formula	space group	method	r2SCAN m_orb at the site with the largest local moment [μ_B]
MnAl₅	P6̄2m	r2SCAN with spin-orbit coupling in second variation	0.011
Fe₁₃Co₃	P4/mmm	r2SCAN with spin-orbit coupling in second variation	0.041
Mn₅Ga₂Si	I4/mmm	r2SCAN with spin-orbit coupling in second variation	0.007
MnNi2	I41/amd	r2SCAN with spin-orbit coupling in second variation	0.007
Fe₃Ni₂	P4/mmm	r2SCAN with spin-orbit coupling in second variation	0.041
BaMnC	P4/nmm	r2SCAN with spin-orbit coupling in second variation	0.017
FeCo₈	I4/mmm	r2SCAN with spin-orbit coupling in second variation	0.051
Sc₅MgCo₄	R3̄m	r2SCAN with spin-orbit coupling in second variation	0.051